DFT results

When a nearest-neighbor Zr<sub>Hf</sub>–Ca<sub>Hf</sub> pair in m-hafnium dioxide (charge -1, spin 1/2, about C1 symmetry, nucleus: Hf with 7 O at 1.97 to 2.27 Å, 2.12 Å from the atom with the most spin) is calculated with PBEsol on HSE06 geometries (remark: this charge is never the stable one; the isotropic part lacks core polarization), the A<sub>iso</sub>(¹⁷⁷Hf) is -14.8 MHz and the ¹⁷⁷Hf anisotropic hyperfine parameter b (A∥ = a + 2b) is 2.24 MHz.

When an O atom (bonded to 3 Ga; 3.26 Å from the defect) at interstitial H (charge -1; as a hydroxyl; nearest metals Ga at 2.3 Å, Ga at 2.3 Å, Zn at 3.0 Å, Ga at 3.0 Å and Ga at 3.1 Å) in amorphous Ga-Zn oxide (Ga:Zn = 5:1) is calculated with r2SCAN meta-GGA (remark: not checked against measurements; a learned potential made the glass; the structure isn't a minimum in HSE06; metals trap two of the electrons; without the cell's charged background, about 0.2 eV higher per unit of positive charge; with the core hole its sign may differ), the initial-state O 1s core-level binding energy shift relative to the O average in the defect-free film is -0.08 eV and the O 1s binding energy shift in the initial-state approximation, relative to the same atom without the defect is -0.12 eV.

When a silicon dangling bond with three silicon neighbors after oxygen addition, close to the interface of HfSiO<sub>4</sub> with Si(001) (0.6 Å into the Si from interface 2, the lower (001) face of Si against HfSiO4) is calculated with r2SCAN meta-GGA (remark: one site in one model; one charge is only metastable; a lower structure may be missing; the passivant also bonds to other atoms; the defect moves or rebonds away from this site; includes a wider rearrangement of the stack; the same calculation in HSE06 missed its lab check), the Fermi energy relative to the Si VBM at which charge states 0 and -1 are equally stable is -0.55 eV.

When a free-standing 1.11 nm thick (001) film of orthorhombic nickel monosilicide [Pnma] (16 atomic layers, both faces Si-terminated and cut 0.59 Å above the next Ni layer, with 5.9 F atoms/nm² adsorbed in an ordered layer on the top face) is calculated with RPBE on rescaled r2SCAN geometries (remark: not checked against measurements), the E<sub>ads</sub> per F atom (vs. ½ F<sub>2</sub>, negative = exothermic, ZPE excluded) is -4.24 eV.

We ran RPBE//rev-vdW-DF2 on dissociation of adsorbed OH into H* and O* on Ir(211) at an O precoverage of 9.1 nm⁻² (1.09 nm² cell) (remark: the layer rearranges into a higher form than its reference, and a lower one may exist; the layer has a lower arrangement that the search missed; the search may have missed a lower arrangement of the layer) and found that its forward barrier E<sub>a</sub>,fwd, referenced to the adsorbed reactant is 1.39 eV.

We ran ωB97M-V/C-PCM//B3LYP-D4 on the aqueous cleavage of the Si-O bond of Si(CH2OH)(OH)2-OSiH3 (a cluster model of a low-k film or a silane's monolayer) by HF with H3O⁺ (3 further explicit waters, etchant at 1 mol/L, its parts already together, associative path) (remark: this method missed its lab check; the change with temperature is unreliable) and found that its log10 of the reaction rate per bond in 1/s from the Eyring equation at 80 °C with the preassociated etchant complex at 1 M is 3.2.

When the Ta-O pair (Ta on Mo's site and interstitial O) in Mo [Im-3m] (108-site supercell) is calculated with r2SCAN meta-GGA (remark: not checked against measurements), the E<sub>b</sub> of the most stable configuration found (E<sub>b</sub> > 0 for attraction) is 0.290 eV.

We ran DD-PBE0 on HSE06 geometries on a nearest-neighbor Al<sub>La</sub>–Al<sub>La</sub> pair in hexagonal lanthanum(III) oxide [P-3m1] (charge +1, spin 1/2, about C1 symmetry, nucleus: Al with 4 O at 1.77 to 1.85 Å and 1 Al at 2.65 Å, part of the defect, 3.35 Å from the atom with the most spin) and found that its ²⁷Al C<sub>Q</sub> is 11.6 MHz and its local spin population from Voronoi analysis is -0.003 electrons.

When the gas-phase ligand exchange TaH3Cp2 + AlCl3 → TaH2Cp2Cl + AlHCl2 is calculated with ωB97M-V//ωB97X-D3(BJ) (remark: not checked against measurements), the enthalpy of reaction at 298 K is 59.3 kJ mol⁻¹, the Δ<sub>r</sub>G(100 °C, 1 bar) is 55.1 kJ mol⁻¹, the Δ<sub>r</sub>G(200 °C, 1 bar) is 54.0 kJ mol⁻¹, the Δ<sub>r</sub>G(300 °C, 1 bar) is 52.9 kJ mol⁻¹ and the Δ<sub>r</sub>G(400 °C, 1 bar) is 51.8 kJ mol⁻¹.

We ran harmonic transition-state theory on RPBE//rev-vdW-DF2 on the reaction Al(CH3CH(CH2)CH3)2Cl* → Al(CH3CH(CH2)CH3)Cl* + CH3CH(CH2)CH3* on Al-terminated NiAl(100) and found that its 200 °C forward rate constant, log10(k/s⁻¹) is 9.2, its 300 °C forward rate constant, log10(k/s⁻¹) is 9.8, its 400 °C forward rate constant, log10(k/s⁻¹) is 10.2, its log10(k<sub>rev</sub>/s⁻¹) at 300 °C, per site at unit coverages is 2.8 and its log10 of the reaction probability per incident gas molecule at 300 °C is -2.4.

We ran r2SCAN meta-GGA on a Ga atom (bonded to 4 O; 3.94 Å from the defect) at interstitial H (charge +1; as a hydroxyl; nearest metals Ga at 2.4 Å, Ga at 2.5 Å, Ga at 2.7 Å, Ga at 3.0 Å and Ga at 3.5 Å) in amorphous-phase Ga<sub>2</sub>O<sub>3</sub> (remark: not checked against measurements; a learned potential made the glass; includes a lasting rearrangement of the glass; without the cell's charged background, about 0.2 eV higher per unit of positive charge; with the core hole its sign may differ) and found that its initial-state Ga 1s core-level binding energy shift relative to the Ga average in the defect-free film is 0.28 eV and its Ga 1s binding energy shift in the initial-state approximation, relative to the same atom without the defect is 0.10 eV.

When an amorphous Al<sub>2</sub>O<sub>3</sub>/bixbyite In<sub>2</sub>O<sub>3</sub>(001) heterostructure containing a near-interface C_O center with extra H (6.2 Å into the bixbyite In2O3 from interface 1) is calculated with r2SCAN meta-GGA (remark: one site in one model; includes a wider rearrangement of the stack; not checked against measurements), the binding energy (positive if bound) relative to interstitial H 7.3 Å into the bixbyite In2O3 (Fermi level at the CBM of bixbyite In2O3) is 0.37 eV.